Calculated properties

With DFT-PBE, we obtain for Al2In2ScN5 (space group C2/m) an a of 10.39 Å, a lattice parameter b of 3.155 Å, a c of 7.740 Å, a volumetric mass density of 6.024 g/cm³, an average nearest-neighbor distance of 2.129 Å and a lattice parameter β (conventional cell) of 119.9 degrees.